DFT results

C12H22N10O8 in P-1, no. 2; r2SCAN+rVV10; volume per atom: 8.4 Å³/atom
NbVNiRh in Pmmm, no. 47; r2SCAN; volume per atom: 13.8 Å³/atom